First-principles data

gas-phase reaction Ge(vinyl)Cl3 → GeCl3 + vinyl by a collision-limit estimate on r2SCAN-D4//PBE0-D3(BJ) (remark: not checked against measurements) → upper bound on log10(k∞/s⁻¹) at 200 °C -16.3, upper bound on log10(k∞/s⁻¹) at 300 °C -10.1, upper bound on log10(k∞/s⁻¹) at 400 °C -5.8
the gas-phase reaction [Y(OiPr)3]2 → 2 Y(OiPr)3 by a collision-limit estimate on ωB97M(2)//PBE0-D3(BJ) (remark: not checked against measurements) → upper bound on log10(k∞/s⁻¹) at 200 °C -8.4, upper bound on log10(k∞/s⁻¹) at 300 °C -2.8, upper bound on log10(k∞/s⁻¹) at 400 °C 1.1
gas-phase reaction TiEt(NMe2)3 → TiEt(NMe2)2 + NMe2 by a collision-limit estimate on ωB97M-V//PBE0-D3(BJ) (remark: not checked against measurements; unsure, as CCSD(T) disagrees) → upper bound on log10(k∞/s⁻¹) at 200 °C -16.0, upper bound on log10(k∞/s⁻¹) at 300 °C -9.7, upper bound on log10(k∞/s⁻¹) at 400 °C -5.3
the gas-phase reaction Ti(NMe2)3(OiPr) → Ti(NMe2)2(OiPr) + NMe2 by a collision-limit estimate on ωB97M-V//PBE0-D3(BJ) (remark: not checked against measurements; unsure, as CCSD(T) disagrees) → upper bound on log10(k∞/s⁻¹) at 200 °C -13.6, upper bound on log10(k∞/s⁻¹) at 300 °C -7.7, upper bound on log10(k∞/s⁻¹) at 400 °C -3.6
the gas-phase reaction AlMe2(NMe2) → AlMe2 + NMe2 by a collision-limit estimate on PBE0-D3(BJ) (remark: not checked against measurements) → upper bound on log10(k∞/s⁻¹) at 200 °C -21.9, upper bound on log10(k∞/s⁻¹) at 300 °C -14.7, upper bound on log10(k∞/s⁻¹) at 400 °C -9.6
gas-phase reaction Zn(NCO)2 → Zn(NCO) + NCO by a collision-limit estimate on ωB97M-V//PBE0-D3(BJ) (remark: not checked against measurements) → upper bound on log10(k∞/s⁻¹) at 200 °C -28.5, upper bound on log10(k∞/s⁻¹) at 300 °C -20.3, upper bound on log10(k∞/s⁻¹) at 400 °C -14.5
gas-phase reaction PF4 → PF3 + F by a collision-limit estimate on PBE0-D3(BJ) (remark: not checked against measurements) → upper bound on log10(k∞/s⁻¹) at 200 °C -9.9, upper bound on log10(k∞/s⁻¹) at 300 °C -5.3, upper bound on log10(k∞/s⁻¹) at 400 °C -2.1
the gas-phase reaction Mo(CO)5(PMe3) → Mo(CO)4(PMe3) + CO by a collision-limit estimate on r2SCAN-D4//PBE0-D3(BJ) (remark: not checked against measurements) → upper bound on log10(k∞/s⁻¹) at 200 °C -2.0, upper bound on log10(k∞/s⁻¹) at 300 °C 1.4, upper bound on log10(k∞/s⁻¹) at 400 °C 3.8
gas-phase reaction Ti(SiMe3)4 → Ti(SiMe3)3 + SiMe3 by a collision-limit estimate on r2SCAN-D4//PBE0-D3(BJ) (remark: not checked against measurements) → upper bound on log10(k∞/s⁻¹) at 200 °C -0.1, upper bound on log10(k∞/s⁻¹) at 300 °C 3.4, upper bound on log10(k∞/s⁻¹) at 400 °C 5.9
the gas-phase reaction MoOBr4 → MoBr4 + O by a collision-limit estimate on ωB97M(2)//PBE0-D3(BJ) (remark: not checked against measurements) → upper bound on log10(k∞/s⁻¹) at 200 °C -35.0, upper bound on log10(k∞/s⁻¹) at 300 °C -26.0, upper bound on log10(k∞/s⁻¹) at 400 °C -19.6
gas-phase reaction SMe → S + Me by a collision-limit estimate on ωB97M-V//PBE0-D3(BJ) (remark: not checked against measurements) → upper bound on log10(k∞/s⁻¹) at 200 °C -18.3, upper bound on log10(k∞/s⁻¹) at 300 °C -12.2, upper bound on log10(k∞/s⁻¹) at 400 °C -8.0
gas-phase reaction TaCl4(OPh) → TaCl4 + OPh by a collision-limit estimate on ωB97M-V//PBE0-D3(BJ) (remark: not checked against measurements) → upper bound on log10(k∞/s⁻¹) at 200 °C -13.7, upper bound on log10(k∞/s⁻¹) at 300 °C -7.9, upper bound on log10(k∞/s⁻¹) at 400 °C -3.9